We ran BLYP on Pt5NiP (P4/mmm, No. 123) (remark: not the ground state; doubtful) and found that its mean density of states in a window of roughly ±0.4 eV centred on EF is 1.139 states/eV per atom.
When the point defect V_Al^{0} (site 2 of 2) in dhcp aluminium (36-atom cell) is calculated with DFT (LDA) (remark: doubtful), the mean density of states in a window of roughly ±0.4 eV centred on EF is 0.378 states/eV per atom.
We ran HLE17 on the point defect V_Si^{0} (site 6 of 6) in ordered Sn0.5Si1.5GeC (Pm, No. 6) (32-atom cell) and found that its mean density of states in a window of roughly ±0.4 eV centred on EF is 0.128 states/eV per atom.
We ran DFT-r2SCAN on the (10-10) face of PtAu (P6_3/mmc, No. 194) (9.7 Å film) (remark: doubtful) and found that its mean density of states in a window of roughly ±0.4 eV centred on EF is 0.663 states/eV per atom.
When the point defect H_i^{0} in RhZn15 (P312, No. 149) (48-atom cell) is calculated with r²SCAN+SOC, the mean density of states in a window of roughly ±0.4 eV centred on EF is 0.210 states/eV per atom.
When CaRu2P2 (I4/mmm, No. 139) is calculated with r²SCAN+SOC, the mean density of states in a window of roughly ±0.4 eV centred on EF is 0.284 states/eV per atom.
We ran MS1 on MgAu6 (P4/mmm, No. 123) and found that its mean density of states in a window of roughly ±0.4 eV centred on EF is 0.279 states/eV per atom.
When the point defect Ti_Cr in Cr2Pt9Cu (P4/mmm, No. 123) (1 in 8) is calculated with DFT-PBEsol, the mean density of states in a window of roughly ±0.4 eV centred on EF is 1.063 states/eV per atom, the spin polarization near the Fermi level is 35.35 %, the M_tot per cell is 16.99 μB and the highest spin moment of any atom is 2.633 μB.
We ran MS2 on Zr3Ag (Pm-3n, No. 223) and found that its mean density of states in a window of roughly ±0.4 eV centred on EF is 1.122 states/eV per atom.
We ran DFT-PBEsol on a neutral C interstitial in Ru6Pt (C2/m) (35-atom cell) and found that its mean density of states in a window of roughly ±0.4 eV centred on EF is 0.947 states/eV per atom.
When C substituting for N (site 3 of 4) in Zr3Ti5N8 (R-3m) (4.17% C) is calculated with DFT-HSE06 (remark: doubtful: the cells may differ in a second way, such as a distortion that only some of them made, so their differences needn't come from the stated change), the mean density of states in a window of roughly ±0.4 eV centred on EF is 0.284 states/eV per atom.
We ran DFT (LDA) on Hf substituting for Sc (site 2 of 4) in Sc9ZrIn2 (P4/mmm) (11.1% Hf) and found that its mean density of states in a window of roughly ±0.4 eV centred on EF is 1.346 states/eV per atom.